Computed values

r2SCAN with spin–orbit coupling + Boltzmann transport gives PdIn in Pm3̄m, #221 (remark: the same calculation in r2SCAN missed its lab check) a ρph(295 K) of 10.5 μΩ·cm, a ρph(373 K) of 13.3 μΩ·cm and a ρph(673 K) of 24.1 μΩ·cm.